DFT results

With AM05, we obtain for monoclinic Hf2Nb2CN3 (Pm) a density of states within about 0.4 eV of the Fermi level of 0.298 states/eV per atom. With GGA-PBE, we obtain for GaSn (I-4m2) a density of states within about 0.2 eV of the Fermi level of 0.528 states/eV per atom and a mean Fermi velocity of 11.01 10⁵ m/s. With GGA-PBEsol, we obtain for As substituting for Se (site 1 of 4) in a sheet of Sn2GeS2Se4 (25% As) (remark: doubtful) a net spin moment of the cell of 0.277 μB and a largest spin moment on one atom of 0.051 μB. Calculations on a freestanding sheet of monoclinic SnPtS4 (P2/m) (layer number N = 1) with rev-vdW-DF2 yield an ionization potential of 6.36 eV. Calculations on a monoclinic ZrTiO4(110) slab (C2/m) (t_film = 3.6 Å) with PW91 yield an ionization potential of 7.36 eV. Calculations on a monoclinic Mn2Au5(100) slab (C2/m) (t_film = 4.5 Å) with GGA-PBEsol yield a mean distance to the nearest neighbour of 2.727 Å, a distance between the film's outermost nuclei of 3.536 Å and a shortest distance between two atoms of 2.712 Å. With GGA-PBEsol, we obtain for Mn substituting for Sb in Ga3SbS4 (I4/mmm) (1 in 4) a density of states within about 0.4 eV of the Fermi level of 0.409 states/eV per atom, a spin polarisation near the Fermi level of -3.51 %, a net spin moment of the cell of 3.458 μB and a largest spin moment on one atom of 3.676 μB. With SevenNet-0 (machine-learned potential), we obtain for zinc-blende SiGe (F-43m) a volume of 21.9 Å³ per atom. With GGA-PBEsol, we obtain for an alpha-Sr2CrO4(001) slab (t_film = 18.8 Å) a net moment of 0.28 μB per atom. With r²SCAN, we obtain for the (010) surface of CoNiAl2 (Pmc21) (14.8 Å film) a theoretical band gap of 0.00 eV. With GGA-PBEsol, we obtain for In3Al2GaN6 (Cm) a theoretical band gap of 0.65 eV. Calculations on the neutral C_i defect in B2 RuAl (Pm-3m) (32-site supercell) with GGA-PBE yield a density of states within about 0.4 eV of the Fermi level of 0.600 states/eV per atom.